Simulation summary

Within PBEsol ΔSCF on r2SCAN+rVV10 geometries, an Al atom (bonded to 3 O, and to O of the surface) of intact adsorbed Al(OiPr)3 on hydroxylated α-Al2O3 (0001) facet with bridge-bonded OH at a surface concentration of 15.3/nm² (coverage 0.73 × 10¹⁴ cm⁻²) (remark: not checked against measurements) is found to have a core-level Al 2p3/2 binding-energy shift (relative to Al bonded to 3 O in gaseous Al(OiPr)3) of -1.63 eV.